Crystal, Space group, Functional, Lowest Γ-point phonon frequency excluding acoustic modes (imaginary reported as negative) [1/cm]
BaSrPb2O6, P4/mmm, MACE-MPA-0 (machine-learned potential), -155.8